Computed values

At the PBEsol level, Sc$_{2}$SbTe (P$\bar{6}$m2) (with the lattice vectors of Sc$_{2}$SbSe) shows an electron-phonon resistivity at 300 K of 19.4 uOhm cm.